First-principles data

DFT (r2SCAN) predicts that the GaAuZr₄(101) surface [P4/mcc] (4.2 Å film) has a theoretical Eg of 0.0 eV.
optB88-vdW predicts that Br(B) in hexagonal titanium diboride (1 in 16) has a near-Fermi-level density of states (DOS, window half-width ≈ 0.4 eV) of 0.378 states/eV per atom.
DFT-PBEsol predicts that a (11-20)-oriented film of Zn₄RhIrSi₂ (about 8 Å thick, with Co for the outermost Ir) has a vacuum work function of 4.9 eV.
BEEF-vdW gives the MnSrTeO₆(11-20) surface [P312] (5.1 Å film) an ionization potential (IP) of 6.2 eV.
MS-PBEl gives Ga₂SrSi₂ [P-3m1] a theoretical Eg of 0.0 eV.
DFT (r2SCAN) predicts that Co₂FeGe₂ [Pmma] has a near-Fermi-level density of states (DOS, window half-width ≈ 0.4 eV) of 0.640 states/eV per atom, an electron spin polarization in an energy window around EF of -28.91 % and a maximum site-projected spin moment of 2.655 Bohr magnetons.
DFT-PBEsol gives the Al₂NiRh(110) surface [Fm-3m] (8.3 Å film) a near-Fermi-level density of states (DOS, window half-width ≈ 0.2 eV) of 0.431 states/eV per atom.
DFT-PBEsol gives Lu substituting for La in LaCo2 [P6/mmm] (1 in 8) a lattice constant a of 3.865 Å, a c-axis lattice parameter of 4.135 Å, a mean dopant–neighbour distance over the 12 closest atoms of 2.995 Å and a relative change in volume per atom of -1.805 %.